## HfGeO4 in C2/c, N substituting for O, 1 in 16
r²SCAN results
energy of substitution: 4.82 eV

## (11-20)-oriented CRhV2 surface in P6_3/mmc, no. 194, 5.7 Å thick
HSE06 results
electron work function: 4.11 eV

## Na3P2SbSr3 in P31m, no. 157, substitutional Si impurity at the P site (Si_P), on 1 of 6 sublattice sites
HSE06 results
computed maximum gap around the Fermi energy: 0.802 eV
computed energy of the lowest unoccupied state relative to the highest occupied state: 0.336 eV
total magnetic moment per cell: 1 μ_B
largest local magnetic moment (spin contribution): 0.186 μ_B

## ZnIn2Se4 (zinc indium selenide) in P-42m, no. 111, substitutional Te impurity at the Se site (Te_Se), on 1 of 16 sublattice sites
PBEsol+D3(BJ) results
computed maximum gap around the Fermi energy: 0.724 eV
computed energy of the lowest unoccupied state relative to the highest occupied state: 0.724 eV
experimental value: undoped ZnIn2Se4 (defect chalcopyrite, I-4): band gap 1.82 eV (298 K)

## (010)-oriented BeHg4Te5 surface in Cm, no. 8, 8.9 Å thick
HSE06 results
ionization energy: 5.41 eV

## Ge9Si5 in Imm2, no. 44, substitutional Al impurity at the Ge site (Al_Ge) (site 1 of 9), on 1 of 18 sublattice sites
SevenNet-l3i5 (machine-learned potential) results
energy of substitution: 0.22 eV

## FeSc4Te in C2/c, no. 15
SevenNet-l3i5 (machine-learned potential) results
bulk elastic modulus: 63 GPa

## GaNi2S3 in Cc, no. 9, neutral Ga on the Ni site (Ga_Ni) (site 2 of 2), 36-atom supercell
rVV10 results
electronic density of states near the Fermi level (within about 0.4 eV): 0.733 states/eV per atom

## Al8IrPt4Rh in P2/m, no. 10
PBEsol results
bulk elastic modulus: 178 GPa

## (11-20)-oriented CoCu2Ni surface in R-3m, no. 166, 4.9 Å thick
HISS results
remark: doubtful: the cells may be in different spin or electronic states, so their differences needn't come from the stated change
magnetic moment: 0.74 μB per atom

## Co6NbTi in Fm-3m, no. 225
LDA results
electronic density of states near the Fermi level (within about 0.4 eV): 1.321 states/eV per atom

## RhCo8 in I4/mmm
r²SCAN results
magnetic moment: 1.73 μB per atom